DFT results

Q: What does r2SCAN+rVV10 give for the band of the antisymmetric C-H stretch of CH3 bonded to Si (2 modes per cell) at the reacting site before the step Cl* + SiMe3* → SiMe3Cl (earlier: SiMe3Cl dissociates at its bond to Cl) on clean Ru(0001) (cell area 1.0 nm²) (remark: such values missed their lab check in r2SCAN+rVV10)?
A: The intensity-weighted band center in the harmonic approximation is 3085 cm^-1, the Morse-corrected vibrational frequency is 2956 cm^-1 and the vibrational wavenumber in the harmonic approximation with hydrogen exchanged for deuterium is 2281 cm^-1.

Task: estimate the ωB97M-V/SMD//B3LYP-D4 with 12 explicit outer waters result for HCO₃⁻(aq) (singlet, protonated at O; ligand, in any protonation state: carbonate).
Answer: average total charge on the outer waters (IAO analysis) -0.25 e

Q: What does PBE0-D3(BJ)//ωB97X-D3(BJ) give for gaseous WCl(NH2) (name: amidochlorotungsten) (remark: a ground state's spin is unsure)?
A: The electronic energy of the triplet state with respect to the quintet state is 0.51 eV.

Task: estimate the rev-vdW-DF2 result for the reaction CH3CH2CH2CH2* → CH3CH2CH2CH* + H* on Si-terminated Mo3Si(110).
Answer: stretched C-H bond length in the TS geometry (bond breaking) 1.79 Å, absolute value of the transition-state imaginary frequency, frozen slab 817 cm^-1, Bader charge on the adsorbate in the transition state (net) -0.96 e and zero-point energy correction to the forward activation energy -0.14 eV

Q: What does PBE0-D3(BJ) give for the gas-phase reaction SiCl2(AsH3) → SiCl2 + AsH3?
A: The interatomic distance from silicon to the arsenic atom of the leaving ligand in the reactant is 2.653 Å, the total WMBO to the leaving ligand is 0.56, the inverse compliance constant of the breaking bond is 30 N/m, the atoms-in-molecules (AIM) charge on the leaving ligand in the reactant is 0.15 e and the D_e to unrelaxed fragments is 51 kJ/mol.

Q: What does r2SCAN+rVV10//rev-vdW-DF2 give for CHCHCC adsorbed on the (131) surface of C54-phase TiSi₂ with mixed Si/Ti termination (lattice parameters a < b < c) (remark: the same calculation in rev-vdW-DF2 missed its lab check)?
A: The formation energy relative to CH₄(g) and H₂(g) is 5.01 eV.

Task: estimate the LDA result for polar orthorhombic (Pca2_1) Hf₀.₅Zr₀.₅O₂, Y on 3.12% of cation sites, Gd on 3.12% of cation sites, compensating O vacancies on 1.56% of O sites (mechanically free, single Hf₁₅Zr₁₅YGdO₆₃ SQS, monodomain, long axis as 1, polarization as 3, sign of P taken from the fluorite reference) (remark: not checked against measurements).
Answer: piezoelectric coefficient e33 -1.58 C/m², piezoelectric coefficient e31 -0.94 C/m², piezoelectric coefficient e32 -1.51 C/m², piezoelectric coefficient e15 -0.11 C/m² and piezoelectric coefficient e24 0.71 C/m²

Task: estimate the HSE06 result for the (102) twin boundary of monoclinic ZrO₂ (remark: not checked against measurements).
Answer: σ_GB (grain boundary energy) 0.986 J m⁻²

Q: What does r2SCAN ΔSCF on r2SCAN+rVV10 geometries give for a Br atom (bonded to Ga of the surface; accepting an H bond from O) of reacted HBr (split into Br (on Ga) and H (on O)) on non-crystalline InGaZnO₄ carrying 6.9 OH per nm² of surface (adsorbed at an areal density of 0.86/nm²) (remark: not checked against measurements; one small patch, and a learned potential made the glass; the surface is metastable, as it has a lower form; other products may be lower)?
A: The Br 3d5/2 binding energy shift relative to Br bonded to H in gas-phase HBr is -3.28 eV, the Br 3d5/2 initial-state shift vs. H-bound Br in HBr(g) is -1.22 eV and the core-hole screening part of the Br 3d5/2 CLS relative to Br bonded to H in an isolated HBr molecule is -2.06 eV.

Task: estimate the LC-ωPBE-D3(BJ)/SMD//B3LYP-D4 with no outer waters result for the aqueous equilibrium [Cu(H2O)6]²⁺ + CO3²⁻ ⇌ [Cu(CO3)(H2O)4] + 2 H2O (ligand, in any protonation state: carbonate) (remark: the same calculation in ωB97M-V/SMD missed its lab check; the method's mean absolute error on like measurements is 8.8 log units).
Answer: common logarithm of the equilibrium binding constant at 25 °C 23.6

Task: estimate the transition-state theory on HSE06-D3(BJ)//r2SCAN+rVV10 result for the reaction Mo(CO)6 → Mo(CO)5* + CO at a full inhibitor layer of acetic acid (bound by AcOH + OH* → C2H3O2* + H2O; 5.4 per nm²) on amorphous Al2O3 with 7.2 OH per nm² (1.11 nm² cell, gas at 10 Pa) (remark: not checked against measurements; a surface atom is drawn up, over an unknown barrier; an unconfirmed saddle; one patch of a glass that a learned potential made; the reference layer relaxed to a lower form; the slab has a lower form; with estimated vibrations).
Answer: log10 of the net rate per site in s⁻¹ at 150 °C, ignoring competing reactions -28.0, log10 of the net rate per site in s⁻¹ at 250 °C, ignoring competing reactions -22.6 and log10 of the net rate per site in s⁻¹ at 350 °C, ignoring competing reactions -18.8

Task: estimate the RPBE//rev-vdW-DF2 result for SiF(CH₃)₂(ads) → Si(CH₃)₂(ads) + F(ads) on the Mo(110) surface.
Answer: intrinsic activation energy of the surface step, from the adsorbed reactant 0.59 eV

Q: What does RPBE ΔSCF on r2SCAN+rVV10 geometries give for a C atom (in C4H4S; bonded to H and 2 C, and to Rh of the surface; one of 2 alike) of reacted thiophene (rearranged) on clean Rh(111) (adsorbed at an areal density of 1.01/nm²) (remark: its lab check passed, but had no case like this; other products may be lower)?
A: The C 1s core-electron binding energy (CEBE) from E_F on a scale anchored to one measured line is 284.13 eV.

Q: What does B3LYP-D4/C-PCM with 12 explicit outer waters give for the [GaCl(H₂O)₅]²⁺ complex in water (singlet octahedral complex)?
A: The mean Ga–Cl bond distance is 2.284 Å, the ⟨r(Ga–OH2)⟩ is 2.033 Å, the hydrogen-bond number N_HB (donor: solute, acceptor: outer waters) is 9 and the no. of H-bonds accepted from outer H₂O is 1.

Q: What does ωB97M-V//ωB97X-D3(BJ) give for the gas-phase dissociation AlCl3 → AlCl2 + Cl (remark: not checked against measurements)?
A: The D_0 is 5.01 eV.

Q: What does r2SCAN give for a regular Si-O bond near the interface of SiO2 on the polar faces of Al0.25Ga0.75N (1.6 Å into the amorphous SiO2 from interface 1, the metal face, (0001), of Al0.25Ga0.75N against SiO2, total charge 0, reaction: Si-O + H2 → Si-H + H-O) (remark: one path at one site in one model; may include a change elsewhere in the stack; not checked against measurements)?
A: The E_a,fwd is 1.23 eV, the activation energy of the reverse reaction is 1.53 eV and the total-energy change from initial to final state is -0.30 eV.